Calculated properties

Within r²SCAN+rVV10, BaBeBr4 (space group Pnna, no. 52) is found to have a ΔE(VB1–VB2) of 0.00 eV.

Within r²SCAN with spin–orbit coupling, Ba5PtSe4 (space group I4/mmm, no. 139) is found to have a valence-band spin splitting of 0.00 meV, an α (VB spin splitting) of 0.00 eV Å, a conduction band spin-splitting energy of 0.00 meV and a linear spin-splitting coefficient of the conduction band of 0.00 eV Å.

Within r²SCAN+U, CrSn2V3(PO4)6 (space group P1) is found to have a volume of 12.7 Å3/atom.

NbNiP2 (space group P63/mmc, no. 194) was studied in r²SCAN, where its number of electrons in occupied 4d states per Nb atom equals 4.4, its centroid of the occupied Nb 4d PDOS (EF = 0) equals -2.80 eV, its number of electrons in occupied 3d states per Ni atom equals 8.8, its centroid of the occupied Ni 3d PDOS (EF = 0) equals -2.86 eV, its number of electrons in occupied 3p states per P atom equals 3.6 and its centroid of the occupied P 3p PDOS (EF = 0) equals -4.20 eV.